Computed values

transition-state theory on RPBE//r²SCAN+rVV10 predicts that the reaction OH* + tBuOH → OtBu* + H2O (surface group's replacement) on OH-covered bixbyite In2O3(111), bridging OH site density 3.4 per nm² (1.78 nm² supercell) (remark: not checked against measurements; the barrier may be largely the molecule's release from another site; the product isn't quite the equation's; the products lie above the transition state) has a log10 of the rate constant in s⁻¹ from the adsorbed state at 100 °C of 8.3, a log10 of the rate constant in s⁻¹ from the adsorbed state at 200 °C of 9.2 and a log10 of the rate constant in s⁻¹ from the adsorbed state at 300 °C of 9.9. transition-state theory on HSE06-D3(BJ)//r²SCAN+rVV10 predicts that the reaction Sb(CH3)3(g) → Sb(CH3)2* + CH3* (dissociative adsorption) at the two atoms of one dimer (bare Si and bare Si) on (001)-oriented Si with an otherwise H-saturated 2×1 surface reconstruction (cell area 2.36 nm²) (remark: r2SCAN+rVV10 missed its lab check on barriers) has a log10 of the rate constant (s⁻¹) for reaction from the adsorbed state at 1000 °C of 6.7. transition-state theory on r²SCAN+rVV10 gives the reaction 2 N (adatoms) → N2(g) (desorption of a group V dimer) at two adatoms in neighbouring hollows (bare N and bare N) on clean GaN(0001) with N adatoms, strained by −1.5% in its plane (not counting the cost of moving one adatom there from the 2×2 pattern, 1.02 nm² cell) (remark: not checked against measurements; a spin crossing wasn't calculated; a structure isn't fully relaxed; its electronic state is in doubt; the forward barrier counts from a state in which a bond has already changed; the path was followed in a higher electronic state) a log10[k(700 °C)/s⁻¹], starting from an intermediate of -0.7, a log10[k(900 °C)/s⁻¹], starting from an intermediate of 1.8 and a log10[k(1100 °C)/s⁻¹], starting from an intermediate of 3.6. transition-state theory on rev-vdW-DF2//r²SCAN+rVV10 gives the reaction SiCl3* → SiCl2* + Cl* (decomposition of an adsorbed fragment; the group's Cl moves to a surface Ge atom that is two bonds from its site, and its Si atom bonds to a surface Ge atom that is two bonds from its site) at the two atoms of one dimer (Ge-SiCl3 and Ge-Cl) on otherwise uncovered germanium (001) surface with 2×1 periodicity (2.56 nm² supercell) (remark: r2SCAN+rVV10 missed its lab check on barriers; a state with two lone dangling bonds may have a lower, spin-polarized form; the saddle may be that of another motion) a log10 k (k in s⁻¹) at 300 °C of 3.9, a log10 k (k in s⁻¹) at 400 °C of 5.3 and a log10 k (k in s⁻¹) at 500 °C of 6.3. transition-state theory on r²SCAN+rVV10 predicts that the reaction O-H* + AlBr3 → O-AlBr2* + HBr (first ligand exchange) on α-cristobalite SiO2(101) surface with 4.9 single silanol groups/nm² (cell area 1.63 nm²) (remark: this method missed its lab check on barriers; a lower path may exist) has a log10 of the rate constant (s⁻¹) for reaction from the adsorbed state at 100 °C of 3.6, a log10 of the rate constant (s⁻¹) for reaction from the adsorbed state at 200 °C of 5.4, a log10 of the rate constant (s⁻¹) for reaction from the adsorbed state at 300 °C of 6.5 and a log10 of the rate constant (s⁻¹) for reaction from the adsorbed state at 400 °C of 7.3. transition-state theory on RPBE//r²SCAN+rVV10 predicts that the etch step (*Si)SiCl3 → *SiCl + SiCl2(g) (SiCl2 leaving; once the site has reacted with 2 Cl2) on Si0.5Ge0.5(100)(2×1) with two Cl per dimer (one on each atom) (Si centre, initial d(Si–Cl) = 2.05, 2.05, 2.06 Å, d(Si–Si) = 2.46 Å, breaking the bonds initially 2.06 and 2.46 Å long, 1.22 nm² cell) (remark: r2SCAN+rVV10 missed its lab check on barriers; includes the strain of a crowded layer; one random arrangement of the alloy) has a log₁₀ k at 25 °C (barrier crossing, k in s⁻¹) of 5.6, a log₁₀ k at 250 °C (barrier crossing, k in s⁻¹) of 8.8 and a log₁₀ k at 600 °C (barrier crossing, k in s⁻¹) of 10.6. transition-state theory on RPBE//r²SCAN+rVV10 predicts that the reaction WCl5 → WCl4* + Cl* (dissociative adsorption) on bare α-Al2O3(0001) (cell area 1.37 nm²) (remark: r2SCAN+rVV10 missed its lab check on barriers) has a log10 of the rate constant (s⁻¹) for reaction from the adsorbed state at 100 °C of -1.5, a log10 of the rate constant (s⁻¹) for reaction from the adsorbed state at 200 °C of 1.4, a log10 of the rate constant (s⁻¹) for reaction from the adsorbed state at 300 °C of 3.3 and a log10 of the rate constant (s⁻¹) for reaction from the adsorbed state at 400 °C of 4.6. transition-state theory on r²SCAN+rVV10 predicts that the etch step (*N)2(*NH)Si(OCH3) + HF(g) + H2O(g) → (*N)2(*NH)SiF + CH3OH(g) + H2O(g) (HF replacing OCH3, with H2O as the proton's relay) on (0001) face of beta-Si3N4 carrying 6.0 NH2 and 6.0 NH groups per square nanometer (cell area 1.50 nm²) (remark: this method missed its lab check on barriers; a lower path may exist; a proton is already shared or passed in the adsorbed state) has a log10 of the rate constant in s⁻¹ for reaction from the adsorbed state at 25 °C of -20.0, a log10 of the rate constant in s⁻¹ for reaction from the adsorbed state at 250 °C of -6.8 and a log10 of the rate constant in s⁻¹ for reaction from the adsorbed state at 600 °C of 0.2. transition-state theory on r²SCAN+rVV10 gives the ligand transfer F* + BCl3 → Cl* + BFCl2, which hands Cl to a top La atom (originally bonded to 9 F; already with 2 Cl in place of as many F) on LaF3(0001) (1.33 nm² supercell) (remark: this method missed its lab check on barriers; other bonds change too; the products lie above the transition state; the saddle may be that of another motion) a log10 of the rate constant (s⁻¹) from the adsorbed state at 150 °C of 9.1, a log10 of the rate constant (s⁻¹) from the adsorbed state at 250 °C of 9.8 and a log10 of the rate constant (s⁻¹) from the adsorbed state at 350 °C of 10.2.